Simulation summary

DFT (r2SCAN) predicts that trigonal LiScS2 (#156) has a hole mass (harmonic mean over directions) of 0.525 m_e and a median energy of the optical transitions of 5.495 eV. DFT (r2SCAN) predicts that CsAlAsH (P3m1) (remark: doubtful) has a hole mass (harmonic mean over directions) of 1.125 m_e. DFT (r2SCAN) predicts that triclinic Cu2InAlS2TeSe (#1) ((3,3) superlattice) has a hole mass (harmonic mean over directions) of 0.433 m_e. DFT (r2SCAN) gives trigonal Cs3RbK2As2 (#156) a hole mass (harmonic mean over directions) of 1.589 m_e. DFT (PBEsol) gives tetragonal CeSnO4 (#123) ((1,1) superlattice) (remark: doubtful) a hole mass (harmonic mean over directions) of 1.377 m_e. hybrid DFT (HSE06) gives tetragonal MgGeSbAs (#81) ((2,2) superlattice) a hole mass (harmonic mean over directions) of 0.174 m_e. DFT (PBEsol) predicts that monoclinic ScInNb2O8 (#3) ((1,1) superlattice) (remark: doubtful) has a hole mass (harmonic mean over directions) of 2.221 m_e. rSCAN predicts that tetragonal In4P2AsSb (#82) has a hole mass (harmonic mean over directions) of 0.086 m_e. DFT (r2SCAN) gives tetragonal MgGa2Se4 (#111) (remark: doubtful) a hole mass (harmonic mean over directions) of 0.839 m_e. DFT (PBEsol) gives CsK2Au3As2 (R-3m) a hole mass (harmonic mean over directions) of 0.316 m_e. DFT (r2SCAN) predicts that trigonal Na2SrSeS (#164) ((2,2) superlattice) has a hole mass (harmonic mean over directions) of 0.817 m_e. optPBE-vdW predicts that Ga4TeSeS2 (P3m1) (1 + 1 superlattice) has a hole mass (harmonic mean over directions) of 0.260 m_e.